With r2SCAN+rVV10, we obtain for the band of the symmetric N-H stretch of hydrogen-bonded NH2 bonded to Si (6 modes per cell) at the reacting site before the step N-H* + HfCl4 → N-HfCl3* + HCl on (10-10) face of beta-Si3N4 carrying 4.5 NH2 sites and 4.5 NH sites per nm² (1.3 nm² cell) (remark: such values missed their lab check in r2SCAN+rVV10) an intensity-weighted average harmonic wavenumber of 3420 cm-1 and a harmonic band position after H → D exchange of 2478 cm-1.